DFT results

[DFT-r2SCAN] Ta2Rh2Au (P4/mbm): Ta–Rh nearest-neighbor distance = 2.59 angstrom, Rh–Au nearest-neighbor distance = 2.93 angstrom
[DFT-r2SCAN] Ga4LaCa3 (P4/mmm, No. 123): Ca–Ga nearest-neighbor distance = 3.15 angstrom, La–Ga nearest-neighbor distance = 3.23 angstrom
[DFT-r2SCAN] Zr6RuAl2 (P-62m): Zr–Ru nearest-neighbor distance = 2.66 angstrom, Zr–Al nearest-neighbor distance = 2.96 angstrom
[r²SCAN+rVV10] C3H3Cu3I3N3 (Pnma, No. 62): C–H nearest-neighbor distance = 1.08 angstrom, C–N nearest-neighbor distance = 1.33 angstrom, Cu–N nearest-neighbor distance = 1.99 angstrom, Cu–I nearest-neighbor distance = 2.57 angstrom
[DFT-r2SCAN] Zn4AgSr2Si3 (P-4m2, No. 115): Zn–Si nearest-neighbor distance = 2.46 angstrom, Ag–Zn nearest-neighbor distance = 2.59 angstrom, Sr–Si nearest-neighbor distance = 3.24 angstrom
[DFT-r2SCAN] Sn2RuMg (Cmcm, No. 63): Ru–Sn nearest-neighbor distance = 2.71 angstrom, Mg–Ru nearest-neighbor distance = 2.88 angstrom
[DFT-r2SCAN] Co6MoTa (Pmm2, No. 25): nearest-neighbour Co–Co distance = 2.39 angstrom, Mo–Co nearest-neighbor distance = 2.52 angstrom, Ta–Co nearest-neighbor distance = 2.54 angstrom
[DFT-r2SCAN] ZnPt2CoSc4 (R-3m, No. 166): Sc–Co nearest-neighbor distance = 2.76 angstrom, Sc–Pt nearest-neighbor distance = 2.78 angstrom, Sc–Zn nearest-neighbor distance = 2.85 angstrom
[DFT-r2SCAN] Ni6RuPt5 (Immm): Ni–Pt nearest-neighbor distance = 2.58 angstrom, Ni–Ru nearest-neighbor distance = 2.60 angstrom
[DFT-r2SCAN] CdKRb2F6 (P-1, No. 2): Cd–F nearest-neighbor distance = 2.11 angstrom, K–F nearest-neighbor distance = 2.52 angstrom, Rb–F nearest-neighbor distance = 2.84 angstrom
[DFT-r2SCAN] Sr2ZnMoN4 (Pmmn): Mo–N nearest-neighbor distance = 1.84 angstrom, Zn–N nearest-neighbor distance = 2.04 angstrom, Sr–N nearest-neighbor distance = 2.51 angstrom
[DFT-r2SCAN] HfZnIn (P63/mmc): Zn–In nearest-neighbor distance = 2.63 angstrom, Hf–Zn nearest-neighbor distance = 3.07 angstrom
[DFT-r2SCAN] IrRhLa6 (P-31c, No. 163): La–Ir nearest-neighbor distance = 2.87 angstrom, La–Rh nearest-neighbor distance = 2.88 angstrom
[DFT-r2SCAN] Ga5InMg7 (Imm2, No. 44): nearest-neighbour Ga–Ga distance = 2.70 angstrom, Mg–Ga nearest-neighbor distance = 2.77 angstrom, nearest-neighbour Mg–Mg distance = 2.98 angstrom, Mg–In nearest-neighbor distance = 3.16 angstrom
[r²SCAN+U] ZnCuAg2F6 (P21/c, No. 14): Cu–F nearest-neighbor distance = 1.93 angstrom, Zn–F nearest-neighbor distance = 1.98 angstrom, Ag–F nearest-neighbor distance = 2.41 angstrom
[r²SCAN+U] PuInNa2I6 (R3, No. 146): Pu–I nearest-neighbor distance = 3.12 angstrom, Na–I nearest-neighbor distance = 3.19 angstrom, In–I nearest-neighbor distance = 3.39 angstrom
[r²SCAN+rVV10] La4GePS2 (P2/m, No. 10): La–P nearest-neighbor distance = 2.99 angstrom, La–Ge nearest-neighbor distance = 3.00 angstrom, La–S nearest-neighbor distance = 3.01 angstrom
[DFT-r2SCAN] Sc5Pd2Ga5 (Immm): Pd–Ga nearest-neighbor distance = 2.52 angstrom, nearest-neighbour Ga–Ga distance = 2.56 angstrom, Sc–Ga nearest-neighbor distance = 2.82 angstrom, Sc–Pd nearest-neighbor distance = 2.84 angstrom
[DFT-r2SCAN] CdNi4Sc (F-43m, No. 216): nearest-neighbour Ni–Ni distance = 2.40 angstrom, Ni–Cd nearest-neighbor distance = 2.82 angstrom, Sc–Ni nearest-neighbor distance = 2.83 angstrom
[DFT-r2SCAN] Pu2ZnCuO8 (Cmmm, No. 65): Cu–O nearest-neighbor distance = 1.88 angstrom, Pu–O nearest-neighbor distance = 1.88 angstrom, Zn–O nearest-neighbor distance = 1.90 angstrom
[DFT-r2SCAN] InLa4N (Cmcm, No. 63): La–N nearest-neighbor distance = 2.46 angstrom, La–In nearest-neighbor distance = 3.50 angstrom
[DFT-r2SCAN] Au2CoLa4 (C2/m, No. 12): La–Co nearest-neighbor distance = 2.73 angstrom, nearest-neighbour Au–Au distance = 3.13 angstrom
[r²SCAN+U] Fe2YSr3O9 (P-3m1, No. 164): Fe–O nearest-neighbor distance = 1.84 angstrom, Y–O nearest-neighbor distance = 2.16 angstrom, Sr–O nearest-neighbor distance = 2.67 angstrom
[DFT-r2SCAN] InRuLa2C (P4/mmm, No. 123): Ru–C nearest-neighbor distance = 1.97 angstrom, La–C nearest-neighbor distance = 2.72 angstrom, La–In nearest-neighbor distance = 3.35 angstrom
[DFT-r2SCAN] AlRh4Fe3 (Pmmm, No. 47): Fe–Rh nearest-neighbor distance = 2.58 angstrom, Rh–Al nearest-neighbor distance = 2.58 angstrom
[r²SCAN+rVV10] TiUCsSe5 (Pmma, No. 51): Ti–Se nearest-neighbor distance = 2.56 angstrom, nearest-neighbour Se–Se distance = 2.86 angstrom, U–Se nearest-neighbor distance = 2.87 angstrom, Cs–Se nearest-neighbor distance = 3.68 angstrom
[DFT-r2SCAN] NpNi2Tl2S4 (C2/m, No. 12): Ni–S nearest-neighbor distance = 2.30 angstrom, Np–S nearest-neighbor distance = 2.69 angstrom, Tl–S nearest-neighbor distance = 3.17 angstrom
[DFT-r2SCAN] Ca2Ni12Cu5 (R-3m): nearest-neighbour Cu–Cu distance = 2.35 angstrom, Ni–Cu nearest-neighbor distance = 2.36 angstrom, nearest-neighbour Ni–Ni distance = 2.39 angstrom, Ca–Cu nearest-neighbor distance = 2.95 angstrom
[DFT-r2SCAN] Sn2PtSr (P21/m, No. 11): Pt–Sn nearest-neighbor distance = 2.63 angstrom, Sr–Sn nearest-neighbor distance = 3.53 angstrom
[DFT-r2SCAN] C14 Be2Mo: nearest-neighbour Be–Be distance = 2.18 angstrom, Mo–Be nearest-neighbor distance = 2.60 angstrom
[DFT-r2SCAN] SnInCa (P21/c, No. 14): In–Sn nearest-neighbor distance = 2.89 angstrom, Ca–Sn nearest-neighbor distance = 3.23 angstrom
[DFT-r2SCAN] ZnPd2Mg3Y3 (P-62m, No. 189): Mg–Zn nearest-neighbor distance = 2.74 angstrom, Mg–Pd nearest-neighbor distance = 2.88 angstrom, Y–Pd nearest-neighbor distance = 3.03 angstrom